First-principles data

When ordered YTa0.5Nb0.5O4 (space group #3) is calculated with DFT (PBEsol), the average electron effective mass is 2.73 m0.
We ran SCAN on AuBiOSe (space group #129) (remark: doubtful: the gap is so narrow that the bands may be inverted) and found that its average electron effective mass is 0.20 m0.
We ran r2SCAN+D3(BJ)-ATM on KCuS (space group Cmcm) and found that its average electron effective mass is 0.55 m0.
When KTaF6 (potassium hexafluorotantalate) (space group #225) is calculated with HSE06 hybrid DFT (remark: doubtful), the average electron effective mass is 7.16 m0.
We ran HLE16 on Sr2PbGe3Sb3As (space group Cm) (remark: doubtful: the gap is so narrow that the bands may be inverted) and found that its average electron effective mass is 0.16 m0.
We ran r2SCAN meta-GGA on Fr2BaSrF6 (space group Fm-3m) and found that its average electron effective mass is 0.42 m0.
When ordered Hf0.5Zr0.5S1.5Se0.5 (space group #6) is calculated with r2SCAN+D3(BJ) (remark: doubtful), the average electron effective mass is 0.64 m0.
When Ga4PAsSb2 (space group Amm2) is calculated with HSE06 hybrid DFT, the average electron effective mass is 0.07 m0.
We ran r2SCAN meta-GGA on NaPCO (space group R-3) (remark: doubtful) and found that its average electron effective mass is 1.57 m0.
We ran DFT (PBEsol) on YInNb2O8 (space group #3) and found that its average electron effective mass is 1.91 m0.
When Fr2Rb2Cu3AgTe4 (space group #8) is calculated with DFT (PBEsol), the average electron effective mass is 0.07 m0.
We ran DFT-LDA on Cs3SbS3 (space group #160) and found that its average electron effective mass is 0.70 m0.
When Bi4As2Se3 (space group #164) is calculated with optB86b-vdW, the average electron effective mass is 0.09 m0.
We ran MS1 on Rb2SnMg2Te4 (space group C2/m) (remark: doubtful) and found that its average electron effective mass is 0.61 m0.
When ordered In0.5Ga0.5SbO4 (space group #2) is calculated with r2SCAN meta-GGA, the average electron effective mass is 0.24 m0.
We ran HISS on ordered InP0.25As0.5Sb0.25 (space group #115) and found that its average electron effective mass is 0.05 m0.